DFT results

gas-phase reaction SnH3(SiH3) → SnH3 + SiH3
functional: a collision-limit estimate on r2SCAN-D4//PBE0-D3(BJ)
remark: not checked against measurements
log10(k∞,max/s⁻¹) at 200 °C: -10.8
log10(k∞,max/s⁻¹) at 300 °C: -5.8
log10(k∞,max/s⁻¹) at 400 °C: -2.4

silicon (100)-(2×1) with a single fluorine on each dimer atom, etch step F2(g) → F (on a further Si and a further Si) + F (on its neighbour Si), with the surface's Si-Si parted (the first reaction of F2 near the Si-Si dimer bond of (*Si)2(*SiF)SiF), cell area 1.18 nm²
functional: HSE06-D3(BJ)//r2SCAN+rVV10
remark: not checked against measurements
energy of adsorption before the reaction step (negative if bound): 0.02 eV
reaction energy relative to the separated reactants: -6.43 eV